crystal & space group & case & functional & result \\
\hline
W$_{3}$MoSe$_{8}$ & Pmm2 & - & PBE+D3(BJ) & theoretical smallest direct gap 1.050 eV \\
aluminium phosphide (AlP) & Fm$\bar{3}$m & on the lattice of AlAs & r2SCAN & density of states within about 0.2 eV of the Fermi level 0.355 states/eV per atom; mean Fermi velocity 6.153 10⁵ m/s \\
Hf2N & P42/mnm & +2.25% biaxial strain in the (001) plane & PBEsol & density of states within about 0.2 eV of the Fermi level 0.418 states/eV per atom; mean in-plane stress, positive in tension 9.026 GPa \\
Na$_{6}$S$_{5}$O & P31m & +3.6% biaxial strain in the (0001) plane & PET-OMAD-S (machine-learned potential) & energy relative to the unstrained cell 10.16 meV/atom; mean in-plane stress, positive in tension 2.067 GPa \\